| Compound | Space group | Case | Method | Remark | E_surf [J/m²] |
|---|---|---|---|---|---|
| Pt3Cu2 | P4/m | (110) surface plane, 12.9 Å film | r2SCAN | - | 2.05 |
| CaNiCN | P4/nmm | (100) surface, 8.6 Å film | r2SCAN | - | 1.53 |
| Ti4AgAl5 | P4/mmm | (110) surface plane, 8.0 Å film | HSE06 | doubtful: it includes the strain energy of another functional's geometry | 1.75 |
| NbAu2 | Cmcm | (001) surface plane, 9.6 Å film | PBEsol | doubtful: the cells may differ in a second way, such as a distortion that only some of them made, so their differences needn't come from the stated change | 1.22 |